1. amorphous SiO2 with 1.4 free OH per nm², etch step (*O)2SiF2 + HF(g) + H2O(g) → (*O)SiF3 + *OH + H2O(g) (HF breaking the Si-O back bond, with H2O as the proton's relay; once the site has reacted with 1 HF), at the Si that starts bonded to F at 1.58, F at 1.58, O at 1.59 and O at 1.60 Å, whose 1.60 Å bond breaks, 1.45 nm² cell: HSE06-D3(BJ)//r2SCAN+rVV10 (remark: not checked against measurements; one patch of a glass that a learned potential made; one site of one small amorphous model; the surface is metastable, as it has a lower form) energy of co-adsorption of both molecules prior to reaction (exothermic negative) -1.13 eV, ΔE_rxn with reactants and products at infinite separation -0.33 eV, reaction energy from separated reactants to separated products at the most favorable site found -0.55 eV, reaction energy from separated reactants to adsorbed products -1.44 eV
2. amorphous Si3N4 with 4.3 NH2 and 4.3 NH per nm², etch step (*N)3Si(OH) + H2O(g) + H2O(g) → (*N)2Si(OH)2 + *NH + H2O(g) (H2O breaking the Si-N back bond, with a second H2O as the proton's relay), at the Si that starts bonded to O at 1.65, N at 1.73, N at 1.78 and N at 1.79 Å, whose 1.78 Å bond breaks, 1.16 nm² cell: RPBE//r2SCAN+rVV10 (remark: not checked against measurements; one patch of a glass that a learned potential made; one site of one small amorphous model; the surface is metastable, as it has a lower form) energy of co-adsorption of both molecules prior to reaction (exothermic negative) -0.71 eV, reaction energy from separated reactants to separated products at the most favorable site found -1.13 eV